[WC] monoclinic Cu3GaO6Sc2 [C2/m, no. 12] (remark: doubtful: it includes the strain energy of another functional's geometry): ΔE_mix vs. R-3m ScCuO2 and R-3m GaCuO2 = 26.77 meV per atom